Calculated properties

* rhombohedral Cs₅K₃Cl₈ [#166]: r2SCAN+rVV10 mean Bader effective charge QB of Cs 0.85 e, mean Bader effective charge QB of K 0.86 e, mean Bader effective charge QB of Cl -0.85 e
* rhombohedral Ti₃IrS₈ [#166]: r2SCAN+rVV10 mean Bader effective charge QB of Ti 1.83 e, mean Bader effective charge QB of Ir 0.60 e, mean Bader effective charge QB of S -0.76 e
* orthorhombic Rb₅KF₇ [#63]: r²SCAN mean Bader effective charge QB of Rb 0.89 e, mean Bader effective charge QB of K 0.89 e, mean Bader effective charge QB of F -0.76 e
* monoclinic C₃H₇O₅P [#14]: r2SCAN+rVV10 mean Bader effective charge QB of C 0.31 e, mean Bader effective charge QB of H 0.34 e, mean Bader effective charge QB of P 3.66 e, mean Bader effective charge QB of O -1.39 e